DFT results

| crystal | space group | system | theory | volume [Å^3/atom] |
|---|---|---|---|---|
| half-Heusler ScPtSb | - | - | DFT-LDA | 20.4 |
| intermetallic NiAuSn | I4/mmm, no. 139 | under uniaxial strain of -0.75% in the [100] direction | DFT (PBEsol) | 16.9 |